Formula & Symmetry & System & Method & Remark & Distance from the B atom to its nearest neighbour, Zr (charge -5) [Å] & Displacement of the B atom from the lattice site (charge -5) [Å] \\
\hline
lead zirconium oxide (PbZrO$_3$) & Pbam, no. 55 & B incorporated on the O sublattice (BO), on the 4f site with 2 Zr neighbours at a mean 2.05 Å & r²SCAN & this charge state isn't settled & 2.34 & 0.12 \\